Simulation summary

Calculations on ScZrSi3Cl in Cmcm with r2SCAN yield a volume of 18 Å³ per atom.
Calculations on scheelite-type zirconium germanate with HSE06 yield a theoretical smallest direct band-gap energy Eg,dir of 5.93 eV.
Calculations on the (100) surface of ScCuSn in F-43m with r2SCAN yield a surface formation energy of 1.5 J/m^2.
With PBEsol, we obtain for the (102) surface of YbRh2Ge2 in P4/nmm a surface formation energy of 1.4 J/m^2.
Calculations on Ta₃GaAg₃KO₁₂ in R3̄ with r2SCAN yield a formation enthalpy of -2.1 eV/atom.
Calculations on La3Ge2Si in Cmcm with r2SCAN (remark: the magnetic order is undecided) yield a max. atomic moment of 0.05 Bohr magnetons, a magnetisation μ0M of 0.02 T, an absolute DOS spin polarization at EF of 12 % and an E(lowest non-FM order) − E(FM) of 1 meV per magnetic atom.
Calculations on In₂PdCdTe₄ in I4̄2m with r²SCAN+rVV10 yield a volume of 33 Å³ per atom.
Calculations on LiY7Si8 in Pmmn with r2SCAN yield a weighted surface energy of the Wulff shape of 0.69 J/m^2, a Wulff area ratio A_{hkl}/A_total for the dominant form of 58 %, a flatness of the crystal's equilibrium form of 2.63, a crystal elongation from the Wulff construction of 1.26, a Wulff shape sphericity Ψ of 0.73 and an E_form (5 nm NP) of -0.650 eV/atom.
With r2SCAN, we obtain for Ga₂BAs₃ in Cc a theoretical band gap Eg of 1.2 eV.
With r2SCAN, we obtain for ZnMg₂O₃ in C2/m a volumetric mass density of 4.77 g cm⁻³, an energy above the convex hull of competing phases of 31 meV atom⁻¹ and a crystal binding energy relative to isolated atoms of 4.73 eV/atom.
Calculations on NiCo in R3̄m with r2SCAN yield a formation enthalpy of 0.0 eV/atom.
Calculations on the (001) ZnV surface in Cmme with r2SCAN yield a surface formation energy of 0.8 J/m^2.
With r2SCAN, we obtain for hydrogen in an interstitial position (Hᵢ) in epsilon-Cu₁₅Si₄ a binding energy of a single interstitial H atom of -0.59 eV, a ΔV on adding one H atom of 4.3 Å³ and a net cell magnetic moment change ΔM for one added H atom of 0.00 Bohr magnetons.
Calculations on Pb₂RhRuSc₄ in P4/mmm with r2SCAN yield a volumetric mass density of 8.09 g cm⁻³, an energy above the convex hull of competing phases of 45 meV atom⁻¹, a crystal binding energy relative to isolated atoms of 4.83 eV/atom and an electronic DOS g(EF) of 0.50 per eV per atom.
With PBE0, we obtain for Ga₃ScO₆ in Pna2₁ an optical permittivity ε_opt of 3.69, a frequency of the lowest Γ-point optical mode of 47 cm⁻¹ and a highest Γ-point phonon frequency including LO–TO splitting of 778 cm⁻¹.
Calculations on the (111) Au₁₃AgCu₈Pd₂ surface in Cmmm with r2SCAN yield a surface formation energy of 1.2 J/m^2.